{"compound": "a shorted capacitor of polar (Pca21) ZrO2 (001) between Mo(110) electrodes", "system": "8 cation planes thick, bcc Mo strained to fit the film, abrupt single-domain model, polarization counted from cubic fluorite, with 1 O added for each outermost cation at its top interface, at the bottom electrode", "method": "LDA on r²SCAN+rVV10 geometries", "remark": "the same calculation in r2SCAN+rVV10 missed its lab check; includes any change in the interface's bonding", "ΔφBn on switching P from pointing toward the electrode to pointing away from it [eV]": 0.01}
{"compound": "short-circuited Mo(110)/Hf0.5Zr0.5O2(001)/Mo(110) capacitor with a polar Pca2_1 film", "system": "8 cation planes thick, ordered alloy, bcc Mo strained to fit the film, abrupt single-domain model, polarization counted from cubic fluorite, with 1 O added for each outermost cation at its top interface, at the bottom electrode", "method": "PBEsol with a finer k-mesh on r²SCAN+rVV10 geometries", "remark": "the same calculation in r2SCAN+rVV10 missed its lab check; includes any change in the interface's bonding", "ΔφBn on switching P from pointing toward the electrode to pointing away from it [eV]": 0.08}
{"compound": "short-circuited TaN(111)/Pca2_1-Hf0.5Zr0.5O2(001)/TaN(111) heterostructure with each electrode terminated by its Ta plane", "system": "8 cation planes thick, ordered alloy, rock-salt TaN strained to fit the film, abrupt single-domain model, polarization counted from cubic fluorite, with 1/2 O removed and 1/2 F added for each outermost cation at its top interface, at the top electrode", "method": "PBEsol with a finer k-mesh on r²SCAN+rVV10 geometries", "remark": "the same calculation in r2SCAN+rVV10 missed its lab check; an electrode reconstructed; includes any change in the interface's bonding", "ΔφBn on switching P from pointing toward the electrode to pointing away from it [eV]": -0.34}
{"compound": "metal-ferroelectric-metal stack of (111)-oriented Pca2_1 Hf0.5Zr0.5O2 and Rh(111) electrodes at zero bias", "system": "6 cation planes thick, ordered alloy, fcc Rh strained to fit the film, abrupt single-domain model, polarization counted from cubic fluorite, with 1 O removed for each outermost cation at its top interface, at the bottom electrode", "method": "TASK on r²SCAN+rVV10 geometries", "remark": "the same calculation in r2SCAN+rVV10 missed its lab check; includes any change in the interface's bonding", "ΔφBn on switching P from pointing toward the electrode to pointing away from it [eV]": -0.22}
{"compound": "short-circuited TiC(111)/Pca2_1-Hf0.5Zr0.5O2(001)/TiC(111) heterostructure with each electrode terminated by its Ti plane", "system": "8-cation-layer ordered-alloy film, NaCl-type TiC coherently strained to it, single domain, atomically abrupt interfaces, cubic fluorite as the polarization reference", "method": "RPBE on r²SCAN+rVV10 geometries", "remark": "the same calculation in r2SCAN+rVV10 missed its lab check; includes any change in the interface's bonding", "ΔφBn on switching P from pointing toward the electrode to pointing away from it [eV]": 0.43}
{"compound": "a shorted capacitor of polar (Pca21) HfO2 (111) between Ag(111) electrodes", "system": "6 cation planes thick, fcc Ag strained to fit the film, abrupt single-domain model, polarization counted from cubic fluorite", "method": "PBEsol on r²SCAN+rVV10 geometries", "remark": "the same calculation in r2SCAN+rVV10 missed its lab check; the electrode is strained by up to 7.0%; an electrode reconstructed; includes any change in the interface's bonding", "ΔφBn on switching P from pointing toward the electrode to pointing away from it [eV]": 0.58}
{"compound": "short-circuited TiN(111)/Pca2_1-Hf0.5Zr0.5O2(001)/TiN(111) heterostructure with each electrode terminated by its Ti plane", "system": "8 cation planes thick, ordered alloy, rock-salt TiN strained to fit the film, abrupt single-domain model, polarization counted from cubic fluorite, with Sc in place of all the outermost cations and 1/2 O removed for each outermost cation at its top interface, at the top electrode", "method": "RPBE on r²SCAN+rVV10 geometries", "remark": "the same calculation in r2SCAN+rVV10 missed its lab check; electrons in the film probably pin an interface's barrier; includes any change in the interface's bonding", "ΔφBn on switching P from pointing toward the electrode to pointing away from it [eV]": 1.49}
{"compound": "wurtzite AlN(0001) capacitor with short-circuited Cr(001) electrodes", "system": "8 cation layers thick, bcc Cr strained to match the film, abrupt interfaces, single domain", "method": "spin-polarized r²SCAN+rVV10 on geometries relaxed without spin", "remark": "the same calculation in r2SCAN+rVV10 missed its lab check; sensitive to spin; includes any change in the interface's bonding", "ΔφBn on switching P from pointing toward the electrode to pointing away from it [eV]": 0.16}
{"compound": "metal-ferroelectric-metal stack of (001)-oriented P4mm PbZr0.5Ti0.5O3 and Au(001) electrodes at zero bias", "system": "16 cation planes thick, ending in (Zr,Ti)O2 below and PbO above, ordered alloy, fcc Au strained to fit the film, abrupt single-domain model, at the top electrode", "method": "PBEsol with a finer k-mesh on r²SCAN+rVV10 geometries", "remark": "the same calculation in r2SCAN+rVV10 missed its lab check; sensitive to the k-mesh; includes any change in the interface's bonding", "ΔφBn on switching P from pointing toward the electrode to pointing away from it [eV]": 1.27}
{"compound": "wurtzite AlN(0001) capacitor with short-circuited Pt(111) electrodes", "system": "8 cation planes thick, fcc Pt strained to fit the film, abrupt single-domain model, with 1 N added for each outermost cation at its top interface, at the bottom electrode", "method": "PBEsol with a finer k-mesh on r²SCAN+rVV10 geometries", "remark": "the same calculation in r2SCAN+rVV10 missed its lab check; an electrode reconstructed; includes any change in the interface's bonding", "ΔφBn on switching P from pointing toward the electrode to pointing away from it [eV]": -0.11}
{"compound": "wurtzite ZnO(0001) capacitor with short-circuited Ag(111) electrodes", "system": "single-domain film of 8 cation layers, abrupt interfaces, fcc-Ag coherently strained to the film", "method": "LDA on r²SCAN+rVV10 geometries", "remark": "the same calculation in r2SCAN+rVV10 missed its lab check; sensitive to the k-mesh; a band edge is near the Fermi level in r2SCAN+rVV10, so carriers may spill into the film; includes any change in the interface's bonding", "ΔφBn on switching P from pointing toward the electrode to pointing away from it [eV]": 0.29}
{"compound": "shorted MIM structure with cobalt-terminated CoAl(001) plates and a (001)-oriented P4mm PbTiO3 insulator", "system": "16 cation planes thick, ending in TiO2 below and PbO above, CsCl-type CoAl strained to fit the film, abrupt single-domain model, at the bottom electrode", "method": "RPBE on r²SCAN+rVV10 geometries", "remark": "the same calculation in r2SCAN+rVV10 missed its lab check; carriers spilled into the film in r2SCAN+rVV10, so barriers and fields reflect a pinned band edge, not the interface; sensitive to spin; includes any change in the interface's bonding", "ΔφBn on switching P from pointing toward the electrode to pointing away from it [eV]": 1.07}